Simulation summary

DFT (r2SCAN) predicts that a (001) slab of Zr₃Sn intermetallic in #63 (10.3 Å film) has a mean distance to the closest neighbouring atom of 3.017 angstrom, a geometric slab thickness excluding atomic radii of 8.143 angstrom and a shortest interatomic distance d_min of 2.998 angstrom.
DFT (r2SCAN) gives a (001) slab of RbAuCdS₂ (rubidium gold cadmium sulfide) in #54 (7.0 Å film) a mean distance to the closest neighbouring atom of 2.528 angstrom, a geometric slab thickness excluding atomic radii of 6.475 angstrom and a shortest interatomic distance d_min of 2.323 angstrom.
DFT (PBEsol) predicts that the (110) surface of TiMnRuAl in F-43m (4.2 Å film) (remark: doubtful) has a mean distance to the closest neighbouring atom of 2.453 angstrom, a geometric slab thickness excluding atomic radii of 2.510 angstrom and a shortest interatomic distance d_min of 2.413 angstrom.
DFT (r2SCAN) gives the (001) surface of NiAu2Zn2 in C2/m (5.3 Å film) a mean distance to the closest neighbouring atom of 2.487 angstrom, a geometric slab thickness excluding atomic radii of 3.153 angstrom and a shortest interatomic distance d_min of 2.451 angstrom.